First-principles data

Compound, Space group, Case, Method, Result
IrIn₂, "Fm3̄m, cubic", -, vdW-DF2, bulk modulus K 76 GPa
LaTeO, Cmce, "+1.5% biaxial strain in the (001) plane, other dimensions held", r2SCAN meta-GGA, calculated Eg 0.00 eV
Y3AgO, P4/mbm, -, r2SCAN meta-GGA, mean atomic volume 21.3 Å³/atom
RbScGaF₇, "Amm2, orthorhombic", +2.4% uniaxial strain along [001], DD-r2SCANH, calculated Eg 10.16 eV